DFT results

compound	space group	system	theory	remark	result
NbIr	P4/mmm	Li substituting for Ir, 1 in 16	HSE06	-	density of electronic states g(E) within roughly 0.4 eV on either side of the Fermi level 0.601 states/eV per atom
LiPVO4F	P-1	Ge substituting for P, 1 in 4	PBEsol	-	density of electronic states g(E) within roughly 0.4 eV on either side of the Fermi level 0.362 states/eV per atom; degree of spin polarisation around EF 99.99 %; total magnetization of the cell 7 μ_B; max. atomic spin moment ms 1.472 μ_B
HfNi₂Si₂	I4/mmm, No. 139	Pd(Si), x_Pd = 25%	LDA	-	density of electronic states g(E) within roughly 0.4 eV on either side of the Fermi level 0.694 states/eV per atom
NbW4S8Se2	Cm	neutral W-on-Se antisite (site 1 of 2), 30-atom cell	r²SCAN+rVV10	doubtful: the average over energy may be far from the value at the Fermi level itself, and can even change the other way	density of electronic states g(E) within roughly 0.4 eV on either side of the Fermi level 0.227 states/eV per atom
MoPt₆Ni₅	Cmmm, No. 65	Va(Pt)⁰ (next to 2 Mo, 6 Ni and 4 Pt), supercell of 36 atoms	r²SCAN+rVV10	-	density of electronic states g(E) within roughly 0.4 eV on either side of the Fermi level 0.900 states/eV per atom; degree of spin polarisation around EF -39.14 %; total magnetization of the cell 12.1 μ_B; max. atomic spin moment ms 0.911 μ_B
ScRh2PtB	P4/mmm	neutral Rh-on-Pt antisite, 30-atom cell	HSE06	-	density of electronic states g(E) within roughly 0.4 eV on either side of the Fermi level 0.251 states/eV per atom
HfCuSn	I4/mmm, No. 139	Bi(Sn), substitution level 1/10	OFR2	-	density of electronic states g(E) within roughly 0.4 eV on either side of the Fermi level 0.347 states/eV per atom
Ti₂CoGa	P4/mmm, No. 123	-	LDA	-	density of electronic states g(E) within roughly 0.4 eV on either side of the Fermi level 1.044 states/eV per atom
NbMoSe₃Te	P-3m1, No. 164	Cl(Te), substitution level 1/6	r²SCAN+SOC	-	density of electronic states g(E) within roughly 0.4 eV on either side of the Fermi level 0.384 states/eV per atom
Ta4SiC2	Cmcm	-	HSE06	-	density of electronic states g(E) within roughly 0.4 eV on either side of the Fermi level 0.290 states/eV per atom
Nb₄B₂SnS	P-6m2, No. 187	B(S)⁰, supercell of 32 atoms	HSE06	doubtful: the average over energy may be far from the value at the Fermi level itself, and can even change the other way	density of electronic states g(E) within roughly 0.4 eV on either side of the Fermi level 0.326 states/eV per atom
A15 Mo3Pt	Pm-3n	-	optB88-vdW	-	density of electronic states g(E) within roughly 0.4 eV on either side of the Fermi level 1.030 states/eV per atom
Ni2Se3	R-3c	(0001) surface, 13.0 Å film	HSE06	-	density of electronic states g(E) within roughly 0.4 eV on either side of the Fermi level 0.415 states/eV per atom
Ti5Mo5Ge3Si3	Cm	-	N12	-	density of electronic states g(E) within roughly 0.4 eV on either side of the Fermi level 0.614 states/eV per atom
RhPd₃Ge₄	Pm, No. 6	Rh(Ge)⁰ (site 1 of 4), supercell of 32 atoms	r²SCAN+SOC	-	density of electronic states g(E) within roughly 0.4 eV on either side of the Fermi level 0.404 states/eV per atom
MnRuIrGe	F-43m, No. 216	Mn(Ru)⁰, supercell of 32 atoms	PBEsol	doubtful	density of electronic states g(E) within roughly 0.4 eV on either side of the Fermi level 0.562 states/eV per atom; degree of spin polarisation around EF 86.37 %; total magnetization of the cell 31.05 μ_B; max. atomic spin moment ms 3.383 μ_B
WPd₂	I4/mmm, No. 139	Mo(W), x_Mo = 11.1%	mBEEF	doubtful	density of electronic states g(E) within roughly 0.4 eV on either side of the Fermi level 0.664 states/eV per atom
FeB-type titanium monosilicide	Pnma, No. 62	-	rev-vdW-DF2	-	density of electronic states g(E) within roughly 0.4 eV on either side of the Fermi level 0.417 states/eV per atom
VCoPtPd	I-4m2	Rh substituting for Co, 1 in 8	r2SCAN	doubtful	density of electronic states g(E) within roughly 0.4 eV on either side of the Fermi level 0.702 states/eV per atom; degree of spin polarisation around EF -54.04 %; total magnetization of the cell 1.734 μ_B; max. atomic spin moment ms 1.929 μ_B
ordered Hf₀.₅Ti₁.₅CN	Pmmm, No. 47	O(N) (next to 2 Hf and 4 Ti), x_O = 25%	SCAN	-	density of electronic states g(E) within roughly 0.4 eV on either side of the Fermi level 0.273 states/eV per atom
Rh₃NiAl₄	P4/mmm, No. 123	-	LDA	-	density of electronic states g(E) within roughly 0.4 eV on either side of the Fermi level 0.373 states/eV per atom
Zr₃Nb₂MoN₆	P3m1, No. 156	-	HSE06	-	density of electronic states g(E) within roughly 0.4 eV on either side of the Fermi level 0.313 states/eV per atom
ZrIBr₂	Cmcm, No. 63	-	LDA	-	density of electronic states g(E) within roughly 0.4 eV on either side of the Fermi level 0.690 states/eV per atom
Pd₆Cu₆InSn₂	C2/m, No. 12	-	r2SCAN	-	density of electronic states g(E) within roughly 0.4 eV on either side of the Fermi level 0.374 states/eV per atom; mixing energy relative to Pd₂Cu₂Sn and Pd₂Cu₂In in the C2/m structure 1.008 meV per atom
AgAu3Al2	Amm2	-	GAM	doubtful: it relaxed to a cell whose proportions differ from the given one's by over 8%	density of electronic states g(E) within roughly 0.4 eV on either side of the Fermi level 0.256 states/eV per atom
Ba₈AuAg₃	R-3m, No. 166	Va(Ba)⁰ (next to 3 Ag), supercell of 24 atoms	HSE06	-	density of electronic states g(E) within roughly 0.4 eV on either side of the Fermi level 0.932 states/eV per atom
ZrNi₂Si₂	I4/mmm, No. 139	Li(Si), substitution level 1/10	r2SCAN	-	density of electronic states g(E) within roughly 0.4 eV on either side of the Fermi level 0.616 states/eV per atom
Pt6Ni5Al	C2/m	Ir substituting for Pt (next to 1 Al, 7 Ni and 4 Pt), 16.7% Ir	OFR2	-	density of electronic states g(E) within roughly 0.4 eV on either side of the Fermi level 1.240 states/eV per atom; degree of spin polarisation around EF -26.84 %; total magnetization of the cell 4.352 μ_B; max. atomic spin moment ms 0.759 μ_B
K2NbRuO6	Fm-3m	S substituting for O, 1 in 24	PBEsol	-	density of electronic states g(E) within roughly 0.4 eV on either side of the Fermi level 0.470 states/eV per atom
LaZnNiGe₂	I-4m2, No. 119	Mg(Zn), substitution level 1/5	r2SCAN	-	density of electronic states g(E) within roughly 0.4 eV on either side of the Fermi level 0.317 states/eV per atom
HfAg₄Au₄	Cm, No. 8	-	r2SCAN	-	density of electronic states g(E) within roughly 0.4 eV on either side of the Fermi level 0.447 states/eV per atom; mixing energy relative to HfAu₈ and HfAg₈ in the I4/mmm structure -68.83 meV per atom
Al4Ti3C6	R-3m	-	PBEsol	-	density of electronic states g(E) within roughly 0.4 eV on either side of the Fermi level 0.173 states/eV per atom